Hf0.5Zr0.5O2(001) thin-film capacitor (polar Pca2_1 phase) with ZrN(001) electrodes at zero bias (short circuit), 8 cation planes thick, ordered alloy, rock-salt ZrN strained to fit the film, abrupt single-domain model, polarization counted from cubic fluorite, at the interface that the polarization points toward by r²SCAN+rVV10 (remark: not checked against measurements) → number of contacts per unit area between film Zr and electrode N atoms 3.8 per nm², shortest Zr(film)–N(electrode) distance 2.34 Å, mean contact distance between the film's zirconium and the electrode's nitrogen atoms 2.50 Å, number of film–electrode Zr–Zr contacts per unit area 15.1 per nm², shortest interatomic distance between zirconium in the film and zirconium in the electrode 3.17 Å, Zr–Zr distance averaged over contacts spanning the film–electrode interface 3.52 Å